[DFT-HSE06] beta-N4Si3, N on the Si site (N_Si), μ_tot(q = +1) = 0 μB, μ_tot(q = 0) = 1 μB: (0/+1) charge transition level above the VBM = 1.15 eV, (0/+1) charge transition level below the CBM = 4.61 eV
[HSE06 on r2SCAN+rVV10 geometries] 2H-WS2 (P63/mmc) containing 2.3×10²¹ cm⁻³ substitutional Cl_S defects (6.25% of S sites), periodically doped bulk layered solid, neutral dopants, cell held at the pristine r2SCAN+rVV10 size and shape, no spin-orbit interaction (remark: not checked against measurements; the sampled k-points may miss some valleys): E_F − E_C (undoped host with the same number of electrons in jellium) = 0.277 eV
[HISS] Si, Sb–Au complex (Sb_Si–Au_Si), μ_tot(q = 0) = 2 μB, μ_tot(q = -1) = 1 μB (remark: the spin is unsure; such barriers missed their lab check, and real ones can be far lower): electron capture barrier from Marcus theory (initial charge state 0) = 0.12 eV, Marcus barrier for valence-band hole capture by the -1 charge state = 0.89 eV
[r2SCAN with HSE06 band edges] o-HfO2 in Pca21, La substitutional on Hf (La_Hf) (remark: this method missed its lab check): upper limit of the stable charge-state range = 1 e, lowest stable charge state q = -1 e
[r2SCAN+rVV10] OH-terminated amorphous SiO2 (4.1 OH nm⁻²), reaction [CH3O3S]* + HfCp(NMe2)3 → NMe2* + [CH3O3S]Hf(C5H5)(NMe2)2 (HfCp(NMe2)3 = (cyclopentadienyl)tris(dimethylamido)hafnium) at a full inhibitor layer of methanesulfonic acid (bound by MeSO3H + OH* → CH3SO3* + H2O; 3.4 per nm²), A = 1.45 nm² per cell (remark: an unconfirmed saddle; one patch of a glass that a learned potential made; the slab has a lower form): reacting Hf···O separation at the transition state = 3.77 Å, reacting N···Si separation at the transition state = 2.94 Å, reacting Hf···N separation at the transition state = 2.23 Å, reacting O···Si separation at the transition state = 1.69 Å
[r2SCAN+rVV10 on rescaled rev-vdW-DF2 geometries] one H atom replacing one Si atom 0.6 Å under the Si-terminated (111) face of TiSi2 in the C54 structure, axes a < b < c, H sits at the side of the vacancy, whose formation is included (remark: the same calculation in rev-vdW-DF2 missed its lab check on pure metals; the clean surface is partly reconstructed): substitution energy (H taken from gaseous ½ H2, Si returned to solid Si) = 0.81 eV, segregation energy relative to the equivalent site 4.4 Å below the surface (negative if this site is favored) = -1.07 eV
[HSE06 (partly with r2SCAN force constants) + T-matrix and Boltzmann transport] AsGa, Ca substitutional on Ga (Ca_Ga), -1 charge state, 1 × 10²⁰ defects per cm³, excluding phonon scattering by free carriers (remark: the same calculation in r2SCAN missed its lab check on dopants that give free carriers; the defect's scattering is probably a little low; from a small supercell, whose images affect the defect strongly): avg. phonon-defect relaxation rate 1/τ_def (f = 0.5 THz) = 0.18 ns⁻¹, avg. phonon-defect relaxation rate 1/τ_def (f = 1 THz) = 5.7 ns⁻¹, avg. phonon-defect relaxation rate 1/τ_def (f = 1.5 THz) = 210 ns⁻¹, avg. phonon-defect relaxation rate 1/τ_def (f = 2 THz) = 98 ns⁻¹, avg. phonon-defect relaxation rate 1/τ_def (f = 3 THz) = 56 ns⁻¹, avg. phonon-defect relaxation rate 1/τ_def (f = 4 THz) = 5.1 ns⁻¹
[HSE06 on r2SCAN geometries] amorphous phase of In-Ga-Zn-O with 1:3:6 cation stoichiometry, Zn atom (bonded to 4 O; 3.84 Å from the defect) at interstitial H (charge -1; as a hydroxyl; nearest metals Zn at 2.3 Å, Zn at 2.4 Å, Ga at 2.4 Å, Zn at 2.7 Å and Zn at 2.9 Å) (remark: such values missed their lab check; a learned potential made the glass; metals trap two of the electrons, and in HSE06 such forms are almost never as stable as charge +1; the sign means little, as η is near 1): ⁶⁷Zn quadrupolar coupling constant C_Q = -29.5 MHz
[DFT-r2SCAN] amorphous phase of In-Ga-Zn-O with 2:1:1 cation stoichiometry, 12 non-hydroxyl O atoms (those within 4 Å of the defect) at interstitial H (charge +1; as a hydroxyl; nearest metals In at 2.7 Å, In at 2.7 Å, In at 2.8 Å, In at 3.2 Å and Ga at 3.4 Å) (remark: not checked against measurements; a learned potential made the glass; without the cell's charged background, about 0.2 eV higher per unit of positive charge): average defect-induced change in the initial-state O 1s binding energy of the same atoms = 0.13 eV
[LAK on r2SCAN geometries] a-InGaZnO4 model prepared by cooling at 3 K/ps, O atom (bonded to 1 In, 1 Ga and 1 Zn; 3.80 Å from the defect) at interstitial H (charge -1; as a hydroxyl; nearest metals Zn at 2.2 Å, In at 2.6 Å, Ga at 2.6 Å, In at 2.7 Å and In at 2.8 Å) (remark: such values missed their lab check; a learned potential made the glass; metals trap two of the electrons, and in HSE06 such forms are almost never as stable as charge +1; includes a lasting rearrangement of the glass): nuclear quadrupole coupling constant C_Q of ¹⁷O = 3.88 MHz
[TASK on r2SCAN geometries] 4H-SiC (space group P6₃mc) in which Te replaces 6.25% of the Si atoms (3.0×10²¹ cm⁻³), periodic neutral impurity centers of C_1h symmetry, pseudo-cubic site with a first shell of 4 C, pristine r2SCAN lattice vectors, non-SOC calculation (remark: not checked against measurements; its carriers are neither clearly free nor bound): ΔE_VBM (doped minus undoped, host cores aligned) = -0.134 eV, remaining spectral weight at the top of the valence band = 92 %, Te contribution to the valence band maximum = 2.3 %
[a mean-field microkinetic model on optB88-vdW//rev-vdW-DF2 (worse than guessing on published processes)] thermal ALD of RuAl on Al-terminated RuAl(100) from Ru(acac)3, then Al(C2H5)3, doses: 10 Pa for 2 s then 100 Pa for 10 s, with 5 s purges, acac: acetylacetonate (remark: this model missed its lab check; the model has no sink for the precursor's carbon, so any that stays limits growth; saturation is unsure, as dense layers rebuild the surface; the cycles deposit an excess of the co-reactant's metal, with solid Al2O3 favoured; the co-reactant alone keeps depositing its own metal): net Al GPC at 300 °C = 7.0 atoms/nm², net Ru GPC at 300 °C = 0.054 atoms/nm²